Crystal, Symmetry, System, Method, D(E) averaged from about 0.4 eV below to about 0.4 eV above EF [states/eV per atom]
LiBi6Se8, R-3, on the lattice of LiMo6Se8, PBEsol, 0.370
Ti8Si5Ge3, Pm, -, LDA, 0.586